According to r2SCAN meta-GGA, a neutral zirconium-site vacancy (v_Zr) (site 2 of 3) in tetragonal HfZr3VN5 (#107) (supercell size: 50 atoms) (remark: not the ground state) has a mean outward relaxation of the nearest neighbours around the defect of 0.110 Å and a largest displacement of a host atom of 0.142 Å.
At the r2SCAN-L level, tetragonal Ba2Au7Bi (#115) shows a N(E) within ~0.4 eV of E_F of 0.327 states/eV per atom.
Measurements on Ni2In3 (P-3m1) find a = 4.39, c = 5.3 Å (δ', D5_13). According to r2SCAN meta-GGA, trigonal Ni2In3 (#164) has an a of 4.375 Å and a c of 5.306 Å.
At the AM05 level, Mg2VRh5B2 (P4/mbm) shows a N(E) within ~0.4 eV of E_F of 0.414 states/eV per atom, an electron spin polarization in an energy window around E_F of 15.18 % and a maximum local spin moment of 0.431 μ_B.